Simulation summary

isolated slab with 6 metal-atom layers built from bulk antipolar Pbca HfO2 in the (100) orientation, indexed on a 10.0 × 5.2 × 5.0 Å cell, with 2 H2O taken up on each face per 26 Å² cell by r2SCAN on r2SCAN+rVV10 geometries (remark: the same calculation in r2SCAN+rVV10 missed its lab check; the bare film is only metastable) → total-energy change on adsorption per H2O added to the pristine slab (negative if stabilizing) -1.847 eV
freestanding Hf0.5Zr0.5O2 membrane with (001) faces and 6 cation layers, derived from the tetragonal P42/nmc polymorph, indexed on a 3.6 × 3.6 × 5.2 Å cell, Hf and Zr in alternate planes, with 2 × (O added as a peroxide) on each face per 26 Å² cell by one-shot HSE06 on r2SCAN+rVV10 orbitals and geometries (remark: not checked against measurements; the bare film is only metastable; it may have no barrier to the lower form; only metastable) → peroxide formation energy per added O, referenced to the clean slab and O2 (negative = exothermic) 0.522 eV, change in ionization potential relative to the bare film (from the bulk VBM, averaged over both surfaces) 1.18 eV
unsupported 8-cation-layer (011) slab cleaved from ferroelectric o-ZrO2 (Pca21), polar axis c, with 4 H2O taken up on each face per 38 Å² cell by one-shot HSE06 on r2SCAN+rVV10 orbitals and geometries (remark: the same calculation in r2SCAN+rVV10 missed its lab check; includes the effect of the field from its faces' net charge; the bare film is only metastable) → total-energy change on adsorption per H2O added to the pristine slab (negative if stabilizing) -1.049 eV